Computed values

| crystal | symmetry | case | method | remark | electron effective mass m* [m₀] |
|---|---|---|---|---|---|
| H$_4$SnNCl$_3$ | R3, no. 146 | - | LAK | - | 0.83 |
| C16H6S6 | C2/c | at 1.5 GPa | r2SCAN+D3(BJ) | doubtful | 2.42 |
| Na$_2$LiAu$_3$C$_6$ | R32, no. 155 | - | PBEsol | - | 0.31 |
| InAlSe$_3$ | Cmc2$_1$, no. 36 | - | HLE17 | - | 0.26 |